Simulation summary

HSE run on rhombohedral In2 O6 Zn3 (No. 160), biaxially strained by +1.5% in the (0001) plane finished: unit cell dimension a = 3.458 Å, unit-cell edge length c = 41.36 Å, density = 6.067 g/cm³, average distance from each atom to its closest neighbor = 2.010 Å, shortest center-to-vertex distance in the In coordination polyhedron = 1.997 Å, maximum first-shell In–neighbour separation r_max = 2.241 Å